Calculated properties

Calculations on an ultrathin sheet of rhombohedral GeSbTe3 (No. 148) (2-layer slab) with rVV10 yield a cleavage energy Ecl of 0.41 J/m².
With rVV10, we obtain for an ultrathin sheet of monoclinic AsP3 (No. 6) (4-layer slab) (remark: doubtful) a cleavage energy Ecl of 0.45 J/m².
With MACE-MPA-0+D3(BJ) (machine-learned potential), we obtain for an ultrathin sheet of monoclinic Ge3As2P (No. 12) (layer number N = 1) a cleavage energy Ecl of 0.56 J/m².
With HSE06+D3, we obtain for an ultrathin sheet of monoclinic CuC4N2H4Cl2 (No. 12) (3-layer slab) a cleavage energy Ecl of 0.29 J/m².
With r²SCAN+D3(BJ), we obtain for an ultrathin sheet of hexagonal zirconium diselenide (ZrSe2) (No. 187) (2-layer slab) a cleavage energy Ecl of 0.33 J/m².
Calculations on an ultrathin sheet of monoclinic Mo3Ta2S5Se5 (No. 8) (layer number N = 1) with r²SCAN+D3(BJ) yield a cleavage energy Ecl of 0.48 J/m².
With PET-OMAD-S+D3(BJ) (machine-learned potential), we obtain for a sheet of HgTeCl (P-1) (3 layers) a cleavage energy Ecl of 0.60 J/m².
With rVV10, we obtain for an ultrathin sheet of rhombohedral germanium phosphide (GeP) (No. 160) (4-layer slab) a cleavage energy Ecl of 0.42 J/m².
With r²SCAN+D3(BJ), we obtain for an ultrathin sheet of monoclinic ThCaI6 (No. 12) (3-layer slab) a cleavage energy Ecl of 0.19 J/m².
With PET-OMat-S+D3(BJ) (machine-learned potential), we obtain for an ultrathin sheet of trigonal RhPCl2 (No. 156) (2-layer slab) a cleavage energy Ecl of 0.22 J/m².
Calculations on a sheet of Hf2SnSe5Te (Cm) (2 layers) with r²SCAN+D3(BJ) yield a cleavage energy Ecl of 0.32 J/m².
Calculations on an ultrathin sheet of monoclinic MoWS3Te (No. 8) (2-layer slab) with r²SCAN+D3(BJ) yield a cleavage energy Ecl of 0.51 J/m².
With r²SCAN+D3(BJ), we obtain for a sheet of ZrGeSSe3 (Cmc21) (1 layer) a cleavage energy Ecl of 0.39 J/m².
With rVV10, we obtain for an ultrathin sheet of monoclinic In4S2Se3Te (No. 6) (2-layer slab) a cleavage energy Ecl of 0.35 J/m².
With DFT-LDA, we obtain for an ultrathin sheet of orthorhombic Co2Te2ClBr (No. 25) (layer number N = 1) a cleavage energy Ecl of 0.36 J/m².
Calculations on an ultrathin sheet of monoclinic Ga3In3SeTe5 (No. 8) (layer number N = 1) with r²SCAN+D3(BJ) yield a cleavage energy Ecl of 0.25 J/m².